(111)-oriented Si slab terminated with one H per top atom and then given 5.2 I-for-H substitutions per nm², recoil ejection of SiI from the surface, kick along the outward normal to the group SiI as a whole, which has 3 Si-Si bonds to the surface and whose Si lies 2.45 Å below the highest atom, 1.15 nm² cell at 0 K, one trajectory after a recoil of 29.17 eV, the departing fragment being the kicked atoms with any ligands that hung on them, less any that have broken away by r2SCAN molecular dynamics -> force opposing the fragment's departure at 64.91 fs 1.28 eV/Å, force opposing the fragment's departure at 74.87 fs 0.88 eV/Å, force opposing the fragment's departure at 124.79 fs -0.06 eV/Å
monoclinic HfO2(-111), initially bare, with O replaced by 2 F at 5.3 per nm², recoil ejection of HfF from the surface, single trajectory, 20.54 eV kick to the whole HfF group along the outward normal (3 Hf-O and 4 Hf-F surface bonds, Hf 1.86 Å below the topmost atom), 1.31 nm² cell at 0 K, fragment taken as the kicked atoms with the ligands they carried, less any lost on the way by r2SCAN molecular dynamics (remark: may be off, as the trajectory didn't conserve energy well) -> force opposing the fragment's departure at 113.55 fs 0.19 eV/Å, force opposing the fragment's departure at 142.77 fs 1.12 eV/Å, force opposing the fragment's departure at 171.8 fs -3.01 eV/Å, force opposing the fragment's departure at 198.38 fs 4.79 eV/Å, force opposing the fragment's departure at 234.59 fs 3.34 eV/Å